According to r2SCAN+rVV10, Ga2Fe2S5 (P-3m1) (remark: or more) has a largest principal effective mass of holes of 50 m0.